Computed values

RPA@r2SCAN run on ScZrRuAu (P4mm, no. 99) finished: formation enthalpy = -0.6 eV per atom
AFQMC run on magnesium cyanamide (P63/mmc, no. 194) finished: cohesive energy Ec = 5.400 eV per atom
optB86b-vdW run on MgHfPtZn (F-43m, no. 216), +0.75% biaxial strain in the (001) plane finished: density of electronic states g(E) within roughly 0.2 eV on either side of the Fermi level = 0.464 states/eV per atom, ⟨vF⟩ = 4.334 10⁵ m/s, strain energy = 0.574 meV per atom, half-trace of the in-plane stress tensor (compression negative) = 0.796 GPa
revTPSS run on NbGeP (P4/nmm, no. 129) (remark: doubtful: it includes the strain energy of another functional's geometry) finished: formation enthalpy = -0.6 eV per atom
LDA run on GaSCl (P21/m, no. 11) finished: minimum optical phonon frequency ω_min at the Γ point (imaginary modes negative) = 63.87 1/cm
GGA-PBEsol run on LaLiOSe (P4/nmm, no. 129) finished: bulk modulus = 63 GPa
LDA (VWN) run on W3Fe5 (P4/mmm), at 1.5 GPa finished: density of electronic states g(E) within roughly 0.2 eV on either side of the Fermi level = 0.877 states/eV per atom, spin polarization near EF = 3.53 %, maximum site-projected spin moment = 1.980 μB
GGA-PBEsol run on CuAl3 (Pm-3m, no. 221) finished: electron-phonon mass enhancement parameter λ = 0.450, electronic MFP λe (T = 300 K) = 12.88 nm
r²SCAN run on RuIr3 (Cmmm) finished: V/N = 14 Å3/atom
MACE-MPA-0 (machine-learned potential) run on Pb2PtSeS2 (C2/c, no. 15) (remark: without LO-TO splitting) finished: highest Γ-point phonon frequency = 283 1/cm
HSE run on MgGd3O (R-3m) finished: total magnetic moment per atom = 0.0 μB/atom
LDA run on HfRu2Ge (Fm-3m, no. 225) finished: density of electronic states g(E) within roughly 0.2 eV on either side of the Fermi level = 0.092 states/eV per atom
PET-OMat-S+D3(BJ) (machine-learned potential) run on MgV2Cl6 (C2/m, no. 12) (remark: not the ground state) finished: bulk modulus = 27 GPa
PBEsol+D3 run on tiemannite (mercuric selenide), +2% biaxial strain in the (110) plane, other dimensions held finished: minimum optical phonon frequency ω_min at the Γ point (imaginary modes negative) = 124.3 1/cm
r2SCAN+D3(BJ)-ATM run on BaSr2Al2MoO9 (P-3m1) finished: formation enthalpy = -3.1 eV per atom
GGA-PBEsol run on PtIn2 (Fm-3m), +2.4% biaxial strain in the (111) plane (remark: without LO-TO splitting) finished: highest Γ-point phonon frequency = 140 1/cm
GGA-PBEsol run on zinc-blende magnesium selenide (F-43m, no. 216) finished: V/N = 26 Å3/atom
PET-OMat-S (machine-learned potential) run on LaTi2InC (P4/mmm, no. 123) (remark: without LO-TO splitting) finished: highest Γ-point phonon frequency = 514 1/cm
MACE-MPA-0 (machine-learned potential) run on Th4SiGe3Se4 (C2/m, no. 12) finished: ΘD (elastic) = 281.8 K
GGA-PBEsol run on Y4Te3Se2S2 (C2) (remark: doubtful: the cell and its end members may not have kept one structure) finished: excess enthalpy over a mechanical mixture of C2/m Y4Te3S4 and C2/m Y4Te3Se4 = 12.90 meV per atom
GGA-PBEsol run on LaCu (R-3m), on the lattice of SrCu finished: density of electronic states g(E) within roughly 0.2 eV on either side of the Fermi level = 1.023 states/eV per atom, ωp ∥ c = 2.036 eV, product of resistivity and electron mean free path, averaged over directions = 23.28 10⁻¹⁶ Ω m², product of resistivity and electron mean free path in the ab plane = 20.19 10⁻¹⁶ Ω m², (ρλ)_c = 33.53 10⁻¹⁶ Ω m²
HSE run on Zr4SeS3 (I4mm) finished: formation enthalpy = -1.6 eV per atom
PET-OMat-S (machine-learned potential) run on Th2N2Se (P-3m1, no. 164), +1% uniaxial strain along [1-100] finished: V/N = 20 Å3/atom
PET-OMAD-S (machine-learned potential) run on Mg4RhAg (P4/mmm, no. 123), at 4.5 GPa finished: V/N = 17 Å3/atom
HSE run on Sn4Si3C (P3m1, no. 156), +1.5% biaxial strain in the (0001) plane finished: V/N = 25 Å3/atom
PET-OMat-S (machine-learned potential) run on Ca2Pd2CoNiP4 (C222, no. 21) (remark: without LO-TO splitting) finished: highest Γ-point phonon frequency = 385 1/cm
PET-OMat-S (machine-learned potential) run on VCo3S4 (P-43m), on the lattice of VCo3Se4 (remark: without LO-TO splitting) finished: highest Γ-point phonon frequency = 441 1/cm
r²SCAN run on Ag2CuPbTe4 (I-42m) finished: formation enthalpy = -0.1 eV per atom
HSE run on CaC2N2Se2 (C2/c, no. 15) finished: V/N = 19 Å3/atom
PBEsol+DMFT run on Ta2CrIr (P4/mmm, no. 123) finished: largest lasting magnetic moment of any d shell in the paramagnetic regime = 0.055 μB, maximum short-time (τ = 0) d-shell moment = 1.738 μB, quasiparticle mass enhancement 1/Z = 1.029
r²SCAN run on LaIr2B2N (I4/mmm), +0.8% uniaxial strain along [001] finished: a-axis length = 3.882 Å, cell parameter along the c axis = 10.21 Å, volumetric mass density = 12.06 g/cm³, average nearest-neighbor distance ⟨dNN⟩ = 1.939 Å, shortest N–neighbor distance in the first coordination shell = 1.485 Å, d_max from N to its first coordination shell = 1.485 Å
GGA-PBEsol run on Al2PAs (C2/m, no. 12) finished: hole effective mass (harmonic mean over directions) = 0.432 mₑ, isotropic shear modulus μ (Hill approximation) = 38.18 GPa, Hill Young's modulus EH = 97.25 GPa, Poisson's ratio νH in the Hill approximation = 0.274, calculated Vickers hardness (empirical relation) = 5.765 GPa